Simulation summary

r2SCAN on HSE06 geometries predicts that a Ge–Ge defect pair (Ge_Al–Ge_Al) in w-AlN (charge +1, spin 1/2, about Cs symmetry, nucleus: Al with 4 N at 1.88 to 1.90 Å, 6.23 Å from the atom with the most spin, mean of 2 alike) (remark: this charge is never the stable one; rough, as it's sensitive to the k-mesh; the isotropic part lacks core polarization) has a ²⁷Al isotropic hyperfine coupling constant of 14.1 MHz and a ²⁷Al dipolar hyperfine coupling b (A∥ = a_iso + 2b) of 0.27 MHz.

r2SCAN on HSE06 geometries predicts that a Si–Mg defect pair (Si_Al–Mg_Al) in alpha-Al2O3 (R-3c) (charge +1, spin 1/2, about C1 symmetry, nucleus: Al with 6 O at 1.83 to 1.98 Å, 1.87 Å from the atom with the most spin) (remark: the isotropic part lacks core polarization) has a ²⁷Al isotropic hyperfine coupling constant of -20.4 MHz and a ²⁷Al dipolar hyperfine coupling b (A∥ = a_iso + 2b) of 0.59 MHz.

hybrid DFT (HSE06) gives a W–Al defect pair (W_Hf–Al_Zr) in ordered Hf0.5Zr0.5O2 (Pc) (polar orthorhombic phase, Hf and Zr in alternate (001) planes, charge -2, spin 3/2, about C1 symmetry, nucleus: Al with 6 O at 1.87 to 2.08 Å, part of the defect, 3.62 Å from the atom with the most spin) (remark: the isotropic part lacks core polarization) a ²⁷Al isotropic hyperfine coupling constant of 12.1 MHz and a ²⁷Al dipolar hyperfine coupling b (A∥ = a_iso + 2b) of 0.82 MHz.

hybrid DFT (HSE06) predicts that a Sc–Al defect pair (Sc_Hf–Al_Hf) in m-HfO2 (charge -1, spin 1/2, about C1 symmetry, nucleus: Al with 6 O at 1.84 to 2.18 Å, part of the defect, 1.87 Å from the atom with the most spin) (remark: this charge is never the stable one; the isotropic part lacks core polarization) has a ²⁷Al isotropic hyperfine coupling constant of -15.9 MHz and a ²⁷Al dipolar hyperfine coupling b (A∥ = a_iso + 2b) of 0.94 MHz.

PBEsol on HSE06 geometries gives Al on Y's site next to Ge on Y's site in cubic Y2O3 (Ia-3) (charge 0, spin 1/2, on the Y site with 6 O at a mean 2.28 Å and the Y site with 6 O at a mean 2.28 Å, about C1 symmetry, nucleus: Al with 4 O at 1.82 to 1.89 Å, part of the defect, 3.87 Å from the atom with the most spin) (remark: this charge is never the stable one; the isotropic part lacks core polarization) a ²⁷Al isotropic hyperfine coupling constant of 0.44 MHz and a ²⁷Al dipolar hyperfine coupling b (A∥ = a_iso + 2b) of -0.25 MHz.

PBEsol on HSE06 geometries gives a Mg–Al defect pair (Mg_C–Al_C) in C (Fd-3m) (charge +1, spin 1, about C3v symmetry, nucleus: Al with 9 C at 1.78 to 2.11 Å and 1 Mg at 2.12 Å, part of the defect, 3.63 Å from the atom with the most spin) (remark: the isotropic part lacks core polarization) a ²⁷Al isotropic hyperfine coupling constant of -3.49 MHz and a ²⁷Al dipolar hyperfine coupling b (A∥ = a_iso + 2b) of -0.17 MHz.